Computed values

Calculations on BaSc2Si2O8 (space group P-3) with DFT-PBE yield an orientationally averaged effective hole mass (harmonic average) of 5.834 m_e.